First-principles data

ZrTiNi2Ge4 [P4mm]; MACE-MPA-0 (machine-learned potential); min. optical phonon freq. at Γ (imag. as negative) 87.03 1/cm
MgCd2S3 [P-3m1]; DFT (PBEsol); min. optical phonon freq. at Γ (imag. as negative) 78.81 1/cm; mean clamped-ion dielectric constant 7.877; mean long-wavelength refractive index 2.807; optical birefringence (extraordinary minus ordinary) -0.024
Ta4Rh4Ga2BiSb [I-4, #82]; r2SCAN meta-GGA; min. optical phonon freq. at Γ (imag. as negative) 94.27 1/cm
In3BN2As2 [Cm, #8], lattice fixed to that of Ga3BN2As2; r2SCAN meta-GGA; min. optical phonon freq. at Γ (imag. as negative) -85.38 1/cm